First-principles data

formula, symmetry, theory, result
Mg2Pt2Al, C2/c, r²SCAN, average atomic basin volume of magnesium from Bader analysis 6.3 Å³; average atomic basin volume of platinum from Bader analysis 33.2 Å³; average atomic basin volume of aluminum from Bader analysis 9.1 Å³
La3Ir3Zn2, #63, r²SCAN, average atomic basin volume of lanthanum from Bader analysis 22.4 Å³; average atomic basin volume of iridium from Bader analysis 26.4 Å³; average atomic basin volume of zinc from Bader analysis 14.9 Å³
α-iron disilicide, -, r²SCAN, average atomic basin volume of iron from Bader analysis 11.2 Å³; average atomic basin volume of silicon from Bader analysis 12.8 Å³
Ga2TeSeS, #9, r2SCAN+rVV10, average atomic basin volume of gallium from Bader analysis 15.1 Å³; average atomic basin volume of tellurium from Bader analysis 36.9 Å³; average atomic basin volume of selenium from Bader analysis 32.1 Å³; average atomic basin volume of sulfur from Bader analysis 31.2 Å³
Y3Co13B2, #191, r²SCAN, average atomic basin volume of yttrium from Bader analysis 14.0 Å³; average atomic basin volume of cobalt from Bader analysis 13.2 Å³; average atomic basin volume of boron from Bader analysis 8.4 Å³
YNiRhGe2, #119, r²SCAN, average atomic basin volume of yttrium from Bader analysis 15.3 Å³; average atomic basin volume of nickel from Bader analysis 13.8 Å³; average atomic basin volume of rhodium from Bader analysis 19.0 Å³; average atomic basin volume of germanium from Bader analysis 17.8 Å³
AgCuCl4, #15, r2SCAN+U+rVV10, average atomic basin volume of silver from Bader analysis 17.2 Å³; average atomic basin volume of copper from Bader analysis 11.2 Å³; average atomic basin volume of chlorine from Bader analysis 27.4 Å³
triplite-type Co2(PO4)F, -, r2SCAN+U, average atomic basin volume of cobalt from Bader analysis 9.9 Å³; average atomic basin volume of phosphorus from Bader analysis 2.7 Å³; average atomic basin volume of oxygen from Bader analysis 13.5 Å³; average atomic basin volume of fluorine from Bader analysis 12.7 Å³
Ca2Rh2Bi, #15, r²SCAN, average atomic basin volume of calcium from Bader analysis 14.3 Å³; average atomic basin volume of rhodium from Bader analysis 27.0 Å³; average atomic basin volume of bismuth from Bader analysis 30.8 Å³
Mn(H2SO4)2(HSO4)2, #14, r2SCAN+U+rVV10, average atomic basin volume of manganese from Bader analysis 9.9 Å³; average atomic basin volume of hydrogen from Bader analysis 1.3 Å³; average atomic basin volume of sulfur from Bader analysis 3.5 Å³; average atomic basin volume of oxygen from Bader analysis 16.2 Å³
Sc8PtIn3, #186, r²SCAN, average atomic basin volume of scandium from Bader analysis 13.7 Å³; average atomic basin volume of platinum from Bader analysis 39.7 Å³; average atomic basin volume of indium from Bader analysis 40.1 Å³
Ti4InSn, C2/m, r²SCAN, average atomic basin volume of titanium from Bader analysis 14.7 Å³; average atomic basin volume of indium from Bader analysis 24.8 Å³; average atomic basin volume of tin from Bader analysis 26.2 Å³
SrLa4Au5, #123, r²SCAN, average atomic basin volume of strontium from Bader analysis 20.3 Å³; average atomic basin volume of lanthanum from Bader analysis 22.6 Å³; average atomic basin volume of gold from Bader analysis 32.1 Å³
LiLaSnTe3, P21/m, r2SCAN+rVV10, average atomic basin volume of lithium from Bader analysis 3.9 Å³; average atomic basin volume of lanthanum from Bader analysis 24.3 Å³; average atomic basin volume of tin from Bader analysis 25.5 Å³; average atomic basin volume of tellurium from Bader analysis 45.3 Å³
V5Fe2, C2/m, r²SCAN, average atomic basin volume of vanadium from Bader analysis 11.7 Å³; average atomic basin volume of iron from Bader analysis 15.1 Å³
Fe2Pt2O7, #227, r2SCAN+U, average atomic basin volume of iron from Bader analysis 8.2 Å³; average atomic basin volume of platinum from Bader analysis 12.7 Å³; average atomic basin volume of oxygen from Bader analysis 10.4 Å³
Cu2Mn3Sn(PO4)6, #1, r2SCAN+U, average atomic basin volume of copper from Bader analysis 10.8 Å³; average atomic basin volume of manganese from Bader analysis 7.4 Å³; average atomic basin volume of tin from Bader analysis 9.7 Å³; average atomic basin volume of phosphorus from Bader analysis 2.8 Å³; average atomic basin volume of oxygen from Bader analysis 14.9 Å³
La2AgTe4, #11, r2SCAN+rVV10, average atomic basin volume of silver from Bader analysis 20.9 Å³; average atomic basin volume of lanthanum from Bader analysis 23.5 Å³; average atomic basin volume of tellurium from Bader analysis 37.8 Å³
TaV2Ga2, #12, r²SCAN, average atomic basin volume of tantalum from Bader analysis 17.0 Å³; average atomic basin volume of vanadium from Bader analysis 12.1 Å³; average atomic basin volume of gallium from Bader analysis 16.4 Å³
Na3EuI6, C2, r2SCAN+rVV10, average atomic basin volume of sodium from Bader analysis 10.0 Å³; average atomic basin volume of europium from Bader analysis 19.8 Å³; average atomic basin volume of iodine from Bader analysis 54.2 Å³
MgAuAl, #62, r²SCAN, average atomic basin volume of magnesium from Bader analysis 6.3 Å³; average atomic basin volume of gold from Bader analysis 38.0 Å³; average atomic basin volume of aluminum from Bader analysis 9.6 Å³
Na2Ag2TiS4, I-42m, r2SCAN+rVV10, average atomic basin volume of sodium from Bader analysis 10.4 Å³; average atomic basin volume of silver from Bader analysis 24.2 Å³; average atomic basin volume of titanium from Bader analysis 9.8 Å³; average atomic basin volume of sulfur from Bader analysis 34.7 Å³
Ru2GeAs, #26, r²SCAN, average atomic basin volume of ruthenium from Bader analysis 15.5 Å³; average atomic basin volume of germanium from Bader analysis 13.2 Å³; average atomic basin volume of arsenic from Bader analysis 15.0 Å³
Li4(O2)9, #14, r²SCAN, average atomic basin volume of lithium from Bader analysis 3.3 Å³; average atomic basin volume of oxygen from Bader analysis 15.8 Å³